Crystal, Case, Theory, Remark, Result
wurtzite AlN with 25% Mg and 25% Sn on the cation sublattice, "stress-free, one quasi-random Al24Mg12Sn12N48 cell", r2SCAN+rVV10, this method missed its lab check, electromechanical coupling coefficient k_t² 8.8 %
the gas-phase reaction GeH3(SMe) → GeH3 + SMe, -, a collision-limit estimate on ωB97M(2)//PBE0-D3(BJ), not checked against measurements, log₁₀ of the upper-bound high-pressure-limit rate coefficient in s⁻¹ at 200 °C -16.4; log₁₀ of the upper-bound high-pressure-limit rate coefficient in s⁻¹ at 300 °C -10.5; log₁₀ of the upper-bound high-pressure-limit rate coefficient in s⁻¹ at 400 °C -6.3
H-terminated Si(001)-(2×1), "reaction Si2Cl6(g) + H* → SiCl3* + SiHCl3(g) (exchange with a surface group; the two bonds swap partners) at a surface Ge atom next to Si, 2.36 nm² cell", HSE06-D3(BJ)//r2SCAN+rVV10, "its k-points omit Γ, so the gap may be too wide", "calculated thin-slab band gap with surface states for the starting surface 2.42 eV; slab HOMO energy vs. vacuum before reaction -5.61 eV; E_LUMO of the slab vs. vacuum (before the step) -3.20 eV; calculated electronic gap of the thin slab model with its surface states in the TS structure 1.91 eV; calculated E_gap (thin slab, incl. surface states, after reaction, any gas product removed) 2.41 eV; highest occupied level of the slab relative to the vacuum level after the reaction and removal of any gaseous product -5.78 eV"
amorphous In-Ga-Zn oxide (In:Ga:Zn = 1:1:4), "Zn atom (bonded to 6 O; 3.29 Å from the defect) at an O vacancy (charge 0; the missing O was bonded to 1 In and 3 Zn; nearest metals Zn at 1.5 Å, Zn at 1.7 Å, Zn at 1.8 Å, In at 2.3 Å and Zn at 3.3 Å)", HSE06 on r2SCAN geometries, such values missed their lab check; a learned potential made the glass, zinc-67 quadrupolar coupling C_Q 13.9 MHz